[HSE06 on r2SCAN geometries] underdense amorphous InGaZnO₄ of density 5.24 g/cm³, O atom (bonded to 2 In and 2 Zn; 3.83 Å from the defect) at interstitial H (charge -1; as a hydroxyl; nearest metals Zn at 2.7 Å, In at 2.8 Å, Ga at 2.8 Å, In at 3.0 Å and Zn at 3.1 Å) (remark: such values missed their lab check; a learned potential made the glass; metals trap two of the electrons, and in HSE06 such forms are almost never as stable as charge +1; includes a lasting rearrangement of the glass): ¹⁷O quadrupole coupling constant (C_Q) = -2.40 MHz
[r2SCAN+rVV10] isolated slab with 8 metal-atom layers built from bulk ferroelectric Pca21 HfO₂ in the (110) orientation, polar axis ∥ c, double-sided H₂O adsorption at 1 per 36 Å² per face (remark: not checked against measurements; sensitive to the arrangement of H; the k-mesh can miss a band edge): ionisation energy I (mean of top and bottom faces) = 6.29 eV, electron affinity χ (two-surface average) = 1.58 eV, theoretical band-gap energy (counting any surface states) = 4.70 eV